Simulation summary

According to rev-vdW-DF2, the elementary step CHC(O)O* + O* → CC(O)O* + OH* on Ru(10-15) (remark: this method missed its lab check) has a reaction barrier referenced to the separately adsorbed reactants of 1.67 eV.